With r2SCAN+D3(BJ), we obtain for neutral antisite Ti on the Zr sublattice (Ti_{Zr}) in Zr2TiVS8 [P-3m1] (supercell of 36 atoms) a calculated occupied-unoccupied gap of 0.000 eV. Calculations on a Sb atom occupying a S lattice site (Sb_{S}) (next to 2 In and 1 Sc) in ScInS3 [Cc] (on 1 of 18 sublattice sites) with GAM yield a calculated occupied-unoccupied gap of 0.326 eV. Calculations on a Cl atom occupying a Te lattice site (Cl_{Te}) (next to 3 In) in AgIn2Te3I [Cm] (doped with 16.7% chlorine) with r²SCAN yield a calculated occupied-unoccupied gap of 0.000 eV. With DD-r2SCANH, we obtain for a neutral missing Cd atom (v_{Cd}) (site 2 of 2) in YCd2BiO6 [R3] (supercell of 30 atoms) a calculated occupied-unoccupied gap of 2.029 eV, a M_tot per cell of 2 μ_B and a largest atomic spin magnetic moment of 0.631 μ_B. Calculations on the neutral Te self-interstitial (Te_{i}) in HgZnTe2 [C222] (supercell of 24 atoms) with r2SCAN+D4 (remark: doubtful: the cell may not be fully relaxed) yield a calculated occupied-unoccupied gap of 0.000 eV. With HSE06, we obtain for a neutral missing Cs atom (Va_{Cs}) in CsVSe3 [C2221] (supercell of 40 atoms) a calculated occupied-unoccupied gap of 0.000 eV. Calculations on a neutral Ga vacancy (site 5 of 5) in InGa5As5Sb [Pm] (24-atom cell) with HSE06 yield a calculated occupied-unoccupied gap of 0.000 eV. Calculations on a Ti atom occupying a Lu lattice site (Ti_{Lu}) (site 2 of 2) in Lu2TaNbO8 [P2] (on 1 of 4 sublattice sites) with HISS yield a calculated occupied-unoccupied gap of 3.666 eV, a M_tot per cell of 1 μ_B and a largest atomic spin magnetic moment of 0.733 μ_B. Calculations on Sn substituting for Bi (14-fold site) in Sr8Bi4OF2 [I4/mmm] (1 in 8) with HSE06 yield a calculated occupied-unoccupied gap of 0.000 eV. With OFR2, we obtain for a neutral missing Ga atom (v_{Ga}) (site 3 of 4) in Ga3AsSb2 [Pmm2] (supercell of 24 atoms) a calculated occupied-unoccupied gap of 0.000 eV. With OFR2, we obtain for a neutral missing W atom (v_{W}) in Mg2CoWO6 [R3] (supercell of 40 atoms) a calculated occupied-unoccupied gap of 0.291 eV. With HSE06, we obtain for a Cl atom occupying a N lattice site (Cl_{N}) in Ti3InN [Pm-3m] (doped with 25% chlorine) (remark: doubtful: the cell isn't fully relaxed) a calculated occupied-unoccupied gap of 0.000 eV. Calculations on a Ge atom occupying a Te lattice site (Ge_{Te}) in HgTe [P3221] (doped with 16.7% germanium) with rSCAN yield a calculated occupied-unoccupied gap of 0.000 eV. With HSE06+D3(BJ), we obtain for a Cd atom occupying a Te lattice site (Cd_{Te}) in hexagonal GaTe [P63/mmc] (on 1 of 16 sublattice sites) a calculated occupied-unoccupied gap of 0.000 eV. With AM05, we obtain for the neutral Se self-interstitial (Se_{i}) in Sn3Ge3Se5Te [P3m1] (supercell of 36 atoms) a calculated occupied-unoccupied gap of 0.000 eV. Calculations on Co substituting for S (site 1 of 3) in ZrS3 [P21/m] (1 in 24) with HSE06 yield a calculated occupied-unoccupied gap of 0.529 eV, a M_tot per cell of 1 μ_B and a largest atomic spin magnetic moment of 1.672 μ_B.